Calculated properties

With DFT-r2SCAN, we obtain for Be2P2O7 (Pmn21) a high-frequency dielectric constant ε∞ (r2SCAN) of 2.32.
Calculations on the (110) surface of Y2RuGe (Fm-3m) with DFT-r2SCAN yield a surface energy γ of 0.86 J/m².